First-principles data

GGA-PBEsol run on NbRh (P4/mmm), Ta substituting for Nb, 1 in 16 finished: DOS within ~0.4 eV of EF = 0.847 states/eV per atom
r²SCAN run on Ti2VCN2 (#107), substitutional O impurity at the C site (O_C), 1 in 5 finished: DOS within ~0.4 eV of EF = 0.432 states/eV per atom, spin polarization near the Fermi level = 21.91 %, net magnetic moment of the simulation cell (spin only) = 6.107 μ_B, maximum atom-resolved spin moment = 1.371 μ_B